First-principles data

Compound  System  Method  Remark  Segregation energy at the most stable site, relative to a substitutional site in bulk Ru (negative = favorable segregation) [eV]
Mn atom at the [1-100]-axis symmetric tilt grain boundary on the (11-24) plane of hcp Ru  1 solute atom per 0.65 nm²  RPBE  the same calculation in r2SCAN missed its lab check  -0.20